compound, space group, system, functional, remark, result
rhombohedral ordered Zr0.4Ti0.6, R-3m, -, PBEsol, -, formation energy from the elements 0.1 eV atom⁻¹
monoclinic CoCu2Ni3Sn2, Pm, -, PBEsol, -, a 4.607 angstrom; b lattice parameter 4.222 angstrom; c 5.248 angstrom; D_calc 9.752 g/cm^3; ⟨dNN⟩ 2.551 angstrom; lattice parameter β (conventional cell) 90.39 degrees
CoNi3Al4, P4/mmm, at 1.5 GPa, LDA, -, density of electronic states g(E) within roughly 0.2 eV on either side of the Fermi level 0.461 states/eV per atom
rhombohedral CGePbSe, R3m, at 2 GPa, r2SCAN, -, CBM effective mass 0.36 m0
tetragonal Bi2O2Se, I4/mmm, at 1.5 GPa, PBE, without LO-TO splitting, highest phonon wavenumber at q = 0 (without LO–TO splitting) 426 cm^-1
rhombohedral Al3LaO6, R3, -, MACE-MPA-0 (machine-learned potential), -, polycrystalline shear modulus in the Voigt-Reuss-Hill approximation 95.41 GPa; Young's modulus (Voigt–Reuss–Hill average) 244.8 GPa; elastic constant C11 364.7 GPa; elastic constant C12 133.3 GPa; elastic constant C13 90.80 GPa; elastic constant C33 339.0 GPa
V6PtSi, Pm-3, -2.25% biaxial strain in the (001) plane, PET-OMat-S (machine-learned potential), -, lowest Γ-point phonon frequency excluding acoustic modes (imaginary reported as negative) 129.6 cm^-1
CrCl3, -, "sheet, +3% biaxial strain in its plane", PBEsol+U, -, net magnetization 0.8 μB per atom